| compound | case | theory | remark | binding energy of the W 4f7/2 photoemission line (zero at the Fermi level, calibrated using one measured line) [eV] | XPS chemical shift of W 4f7/2 from the substrate component [eV] |
|---|---|---|---|---|---|
| bare (110)-oriented tungsten surface | surface W atom (bonded to 10 W, and to N and Ti of the adsorbate; 0.1 Å above the adsorbate-free surface's top heavy atom) beside the adsorbed product of the step Ti(NMe2)3* → Ti(NMe2)2* + NMe2* (earlier: Ti(NMe2)4 dissociates at its bond to NMe2), adsorbate coverage of 0.88 per nm² | RPBE ΔSCF on r²SCAN+rVV10 geometries | its lab check passed, but had no case like this; the product may have lower forms | 31.27 | -0.12 |